Computed values

* cubic Ca1 Nb1 O6 Sr1 Ti1 (#216): PBE ΔHf -2.96 eV atom⁻¹
* monoclinic Ge1 Mg3 O4 (#8): LDA (remark: doubtful: it includes the strain energy of another functional's geometry) ΔHf -2.48 eV atom⁻¹